Computed values

## MgHg4S5 [R3m]
PET-OMAD-S (machine-learned potential) results
E_form: -0.43 eV per atom

## La4Au2Zn3Ag3 [Fmm2]
r2SCAN+D3(BJ)-ATM results
E_form: -0.50 eV per atom

## CuTaO3 [R-3c]
r²SCAN results
E_form: -2.23 eV per atom

## Hf2WB2 [P4/mbm]
PBEsol results
E_form: -0.61 eV per atom

## Mg3Au2Ag3 [P-62m]
SevenNet-0 (machine-learned potential) results
E_form: -0.35 eV per atom

## SnGe2SiO8 [Immm]
r²SCAN results
E_form: -2.02 eV per atom

## LuZr3In2 [P-3m1]
LDA results
E_form: -0.31 eV per atom

## Hf3MoRu2 [P4/mmm]
MACE-MPA-0 (machine-learned potential) results
E_form: -0.55 eV per atom

## Rh2PdSi2 [P4/mbm]
HSE06 results
E_form: -0.94 eV per atom

## ScLaSi2 [Amm2]
LDA results
E_form: -0.71 eV per atom

## InGa2BSb3P [Cm]
PET-OMAD-S (machine-learned potential) results
E_form: 0.09 eV per atom

## MgCu2SiS2Se2 [C2]
PBEsol results
E_form: -0.63 eV per atom